First-principles data

r²SCAN predicts that hexagonal BaPt in P63/mmc has a number of 5p electrons per barium atom in filled states of 6.0, a DOS-weighted average of E − EF over occupied Ba 5p states of -13.89 eV, a number of 5d electrons per platinum atom in filled states of 9.4 and a DOS-weighted average of E − EF over occupied Pt 5d states of -2.82 eV.

r²SCAN gives tetragonal RuTaV in I4mm a magnetic moment per atom of 0.0 μB/atom.

r²SCAN+rVV10 shifted to the HSE06 gap predicts that monoclinic BiErK2Te4 in P2/m has a refractive index n for 589 nm light polarised almost normal to the a–b plane of 3.00, a n (λ = 589 nm, E at 4° to a) of 3.63 and a refractive index along the b axis at 589 nm of 3.69.

r²SCAN+U+rVV10 gives monoclinic cesium hexabromotungstate(V) in C2/c a formation energy of -0.9 eV atom⁻¹.

r²SCAN gives orthorhombic B2IrMo2 in Immm a Re(ε) at 633 nm of -1.7 and an Im(ε) at 633 nm of 29.

r²SCAN+U shifted to the HSE06 gap gives rhombohedral La2MgMnO6 in R-3 a zero-frequency electronic refractive index of 2.19, an optical dielectric constant of 4.80, a refractive index at a wavelength of 589 nm of 2.26, a long-wavelength birefringence of 0.039, a birefringence (λ = 589 nm) of 0.041 and a Vd of 25.

r²SCAN gives rhombohedral Co4Hf3Mg in R-3m a calculated band gap Eg of 0.0 eV.

HSE predicts that C32H30N2O8 in P1 has a calculated minimum vertical gap between the valence and conduction bands of 2.98 eV and a calculated Eg (with SOC) of 2.98 eV.

HSE predicts that orthorhombic O2Sn3Sr7 in Cmmm has a calculated Eg (with SOC) of 0.00 eV.

r²SCAN+rVV10 gives rhombohedral AcFrPo2 in R-3m an electron effective mass for density of states calculations of 1.2 mₑ, a conduction band effective density of states Nc at 300 K of 3.3e+19 cm⁻³, a ΔE to next CB of 1.72 eV, a mh* of 0.78 mₑ, a hole DOS effective mass of 1.5 mₑ and a hole effective density of states (Nv) at 300 K of 4.4e+19 cm⁻³.

r²SCAN+U+rVV10 predicts that monoclinic Cl4CsKMn in P21/m has a magnetic moment per atom of 0.0 μB/atom.

r²SCAN+U gives monoclinic CrO6TiY in Cc a number of 2p electrons per oxygen atom in filled states of 4.8 and an oxygen 2p band centre (filled states only, valence band top at zero) of -2.83 eV.